1. Zn4SeS3 (P-43m): r2SCAN meta-GGA excess enthalpy over a mechanical mixture of F-43m ZnS and F-43m ZnSe 8.319 meV per atom